DFT results

| Compound | Space group | Case | Functional | Remark | Result |
|---|---|---|---|---|---|
| cubic GaAl<sub>3</sub>P<sub>4</sub> | P-43m, cubic | Mo-on-Al substitution, alloy with ordered site occupancies | r2SCAN with HSE06 band edges | such peaks were too low in GaN | luminescence band maximum for radiative capture of a hole by the defect with charge 0 1.28 eV |
| organosilicate glass (SiCOH) with 25% of the bridging O atoms replaced by CH<sub>2</sub> (Si<sub>32</sub>C<sub>16</sub>O<sub>48</sub>H<sub>32</sub> supercell) | - | one CO2 molecule, site of lowest insertion energy in one supercell, nearest atom of the unperturbed glass 2.76 Å from its center, tightest contact O–H 2.62 Å, thermal motion neglected | r2SCAN+rVV10 | the glass is a bond-switching model | highest harmonic vibrational wavenumber of the guest in the rigid glass 2410 cm^-1; 2nd largest harmonic wavenumber of the guest species with the host immobilized 1350 cm^-1; 3rd highest harmonic frequency of the guest (host atoms fixed) 640 cm^-1; 4th highest harmonic eigenfrequency of the guest with the glass immobilised 630 cm^-1; 5th highest harmonic eigenfrequency of the guest with the glass immobilised 160 cm^-1; 6th highest harmonic eigenfrequency of the guest with the glass immobilised 90 cm^-1 |
| Nb | - | diffusion of Nb-site Ga via Nb vacancies, path: the lowest for long-range travel | PBEsol | an unconfirmed saddle; this method missed its lab check | migration volume ΔV<sub>m</sub> = ∂E<sub>m</sub>/∂P 1.8 Å³ |
| tetragonal (P42/nmc) Hf0.5Zr0.5O2 with Mg on 3.12% of the cation sites and compensating vacancies on 1.56% of the O sites | - | clamped to the polar phase's (111) plane at +3% biaxial strain, in its own lowest orientation, one quasi-random Zr16Hf15MgO63 cell | LDA | not checked against measurements; the tetragonal cell is distorted, and is tetragonal only on average | shortest axis of the pseudocubic unit cell 5.058 Å; intermediate edge length of the pseudocubic cell 5.071 Å; longest pseudocubic axis 5.173 Å |
| gas-phase reaction HfCpCl3 + Si(OH)2(OSiH3)2 → Hf(OSi(OH)(OSiH3)2)Cl3 + CpH | - | second reactant: a molecular model of a geminal silanol; surface modeled: silica | ωB97X-D3(BJ) | - | length of the newly formed H–C bond in the second product 1.11 Å; MBO(H–C) for the new bond in the second product 0.92 |
| reaction HiPr-amd* → iPr-amd* + H* on Co/Si-terminated CoSi2(110) | - | HiPr-amd: N,N'-diisopropylacetamidine, iPr-amd: N,N'-diisopropylacetamidinate | optB88-vdW//rev-vdW-DF2 | the same calculation in rev-vdW-DF2 missed its lab check | forward activation barrier from the adsorbed reactant 0.77 eV; E<sub>a</sub>,app (from the gas-phase reactant) -1.07 eV |
| t-HfO<sub>2</sub> | - | N-on-O substitution | r²SCAN | - | d<sub>NN</sub>(N–O) at q = +2 1.40 Å; Δr(N) from the lattice site, q = +2 1.26 Å |
| Ag adatom on free-standing single-layer 1H-MoS<sub>2</sub> with a 21.8° tilt boundary of 5- and 7-fold rings containing Mo-Mo bonds | - | - | rev-vdW-DF2 on r2SCAN+rVV10 geometries | not checked against measurements | activation energy for penetration of the sheet from the site where it lands 2.64 eV |